Computed values

Task: estimate the DFT (LDA) result for the NbPd$_4$(100) surface (space group No. 87) (12.5 Å film).
Answer: density of states N(E) averaged over approximately E$_F$ ± 0.2 eV 0.671 states/eV per atom

Q: What does DFT (r2SCAN) give for the (10-10) surface of Cu5Si (space group P-62m) (7.6 Å film) (remark: doubtful)?
A: The density of states N(E) averaged over approximately E$_F$ ± 0.2 eV is 0.372 states/eV per atom.

Task: estimate the SG4 result for In5NAs3Sb (space group R3m).
Answer: density of states N(E) averaged over approximately E$_F$ ± 0.2 eV 0.098 states/eV per atom

Task: estimate the rev-vdW-DF2 result for Ge6SiC (space group R3m).
Answer: density of states N(E) averaged over approximately E$_F$ ± 0.2 eV 0.064 states/eV per atom

Q: What does r2SCAN+rVV10 give for the (101) surface of La3Zn2 (space group I4/mmm) (3.7 Å film)?
A: The density of states N(E) averaged over approximately E$_F$ ± 0.2 eV is 1.421 states/eV per atom.

Q: What does DFT (r2SCAN) give for the Ca$_2$LaAg$_2$Ge$_2$(11-20) surface (space group No. 166) (4.6 Å film)?
A: The density of states N(E) averaged over approximately E$_F$ ± 0.2 eV is 0.599 states/eV per atom.

Task: estimate the DFT (r2SCAN) result for the Ti$_2$Ni(101) surface (space group No. 140) (13.2 Å film).
Answer: density of states N(E) averaged over approximately E$_F$ ± 0.2 eV 1.317 states/eV per atom

Q: What does rev-vdW-DF2 give for the Mg$_4$RhPd$_2$Au(11-20) surface (space group No. 166) (11.1 Å film)?
A: The density of states N(E) averaged over approximately E$_F$ ± 0.2 eV is 0.377 states/eV per atom.

Task: estimate the MS-PBEl result for the Au$_2$Sb(11-20) surface (space group No. 194) (10.4 Å film) (remark: doubtful).
Answer: density of states N(E) averaged over approximately E$_F$ ± 0.2 eV 0.537 states/eV per atom

Q: What does DFT-PBEsol give for Ti3Sb (space group Pm-3m)?
A: The density of states N(E) averaged over approximately E$_F$ ± 0.2 eV is 1.466 states/eV per atom and the average v$_F$ is 2.343 10⁵ m/s.

Task: estimate the rVV10 result for a sheet of MoVTe$_4$ (space group No. 8) (2 layers).
Answer: density of states N(E) averaged over approximately E$_F$ ± 0.2 eV 0.560 states/eV per atom

Task: estimate the DFT-PBEsol result for BaAu2GaGe (space group P4/nmm).
Answer: density of states N(E) averaged over approximately E$_F$ ± 0.2 eV 0.458 states/eV per atom

Task: estimate the r2SCAN+SOC result for the VTa$_2$NbC$_4$(11-20) surface (space group No. 166) (4.6 Å film).
Answer: density of states N(E) averaged over approximately E$_F$ ± 0.2 eV 0.531 states/eV per atom

Q: What does DFT (r2SCAN) give for a (10-10) film of VIrGa (about 12 Å thick (on the ordered crystal's own axes))?
A: The density of states N(E) averaged over approximately E$_F$ ± 0.2 eV is 0.771 states/eV per atom.

Q: What does optPBE-vdW give for a (11-20) film of La$_2$Rh (about 8 Å thick, with Ce for the outermost La)?
A: The density of states N(E) averaged over approximately E$_F$ ± 0.2 eV is 2.808 states/eV per atom, the spin polarization around the Fermi energy is 56.78 % and the largest atomic spin magnetic moment is 0.954 μB.

Q: What does r2SCAN+D3(BJ)-ATM+SOC give for the Mg$_2$Y(001) surface (space group No. 141) (20.6 Å film)?
A: The density of states N(E) averaged over approximately E$_F$ ± 0.2 eV is 0.973 states/eV per atom.

Q: What does DFT-PBEsol give for the (10-10) surface of WRu5 (space group P-62m) (4.1 Å film)?
A: The density of states N(E) averaged over approximately E$_F$ ± 0.2 eV is 1.283 states/eV per atom.

Q: What does hybrid DFT (HSE06) give for the TaRh$_3$(0001) surface (space group No. 194) (6.6 Å film)?
A: The density of states N(E) averaged over approximately E$_F$ ± 0.2 eV is 0.630 states/eV per atom.

Q: What does hybrid DFT (HSE06) give for the Ru$_3$B(110) surface (space group No. 63) (5.3 Å film)?
A: The density of states N(E) averaged over approximately E$_F$ ± 0.2 eV is 0.596 states/eV per atom.

Q: What does r2SCAN+SOC give for the Sc$_2$Pt$_4$AlGe(010) surface (space group No. 38) (5.3 Å film)?
A: The density of states N(E) averaged over approximately E$_F$ ± 0.2 eV is 0.504 states/eV per atom.

Task: estimate the optPBE-vdW result for a (10-10) film of Pd$_2$Te$_3$ (about 11 Å thick, with Se for the outermost Te).
Answer: density of states N(E) averaged over approximately E$_F$ ± 0.2 eV 0.396 states/eV per atom

Q: What does SOGGA give for a (110) film of TiCo$_2$Si (about 8 Å thick, with Fe for the outermost Co) (remark: doubtful)?
A: The density of states N(E) averaged over approximately E$_F$ ± 0.2 eV is 0.773 states/eV per atom.

Q: What does HSE03+SOC give for the TaNiAl$_2$(110) surface (space group No. 123) (10.0 Å film)?
A: The density of states N(E) averaged over approximately E$_F$ ± 0.2 eV is 0.409 states/eV per atom.

Task: estimate the vdW-DF3-opt1 result for the (100) surface of Nb2CuSi2 (space group Immm) (7.3 Å film).
Answer: density of states N(E) averaged over approximately E$_F$ ± 0.2 eV 0.744 states/eV per atom